Simulation summary

- α-quartz SiO2(0001) with 9.7 geminal silanols per nm², etch step (*O)2SiF2 + ClF3(g) → (*O)SiF3 + *OClF2 (ClF3 breaking the Si-O back bond), 1.44 nm² cell: rev-vdW-DF2//r²SCAN+rVV10 (remark: not checked against measurements) pre-reaction adsorption energy (negative = favorable) -0.61 eV, ΔE (separated reactants → product) 0.46 eV
- hydroxylated monoclinic HfO₂(1̄11) surface bearing 2.3 terminal OH and 2.3 bridging OH per nm², reaction OH* + H2O2 → OOH* + H2O (surface group's replacement), simulation box cross-sectional area: 1.31 nm2: r²SCAN+rVV10 (remark: not checked against measurements; includes a rearrangement of the surface; the reference surface relaxed to a lower form; the surface rearranged as it relaxed) adsorption energy prior to reaction (negative values indicate binding) -1.60 eV
- H/Si(110) at a coverage of one H on every top-layer Si atom, etch step (*Si)(*SiH)2Si(CH3) + HF(g) → (*Si)(*SiH)SiF(CH3) + *SiH2 (HF breaking the Si-Si chain bond), simulation box with 1.25 nm² in-plane area: HSE06-D3(BJ)//r²SCAN+rVV10 with a ωB97M-V cluster correction (remark: not checked against measurements) pre-reaction adsorption energy (negative = favorable) -0.15 eV, ΔE (separated reactants → product) 0.13 eV
- H-passivated Ge(111), reaction GeCl2(g) + H* → GeHCl2* (insertion in a surface bond) at a surface Ge atom, slab model with a 1.25 nm² lateral cell: HSE06-D3(BJ)//r²SCAN+rVV10 with a ωB97M-V cluster correction (remark: not checked against measurements) adsorption energy prior to reaction, negative for binding -0.49 eV, reaction energy ΔE, separated reactants → product -1.11 eV